a free-standing (100) film of 8 cation layers cut from tetragonal (P42/nmc) Hf0.5Zr0.5O2, indexed on a 3.6 × 3.6 × 5.2 Å cell, Hf and Zr in alternate planes, with 3 × (O added as a peroxide) on each face per 37 Å² cell by PBEsol on r2SCAN+rVV10 geometries (remark: not checked against measurements) -> energy of the parent bulk crystal relative to the bulk monoclinic (P21/c) phase 106.7 meV per cation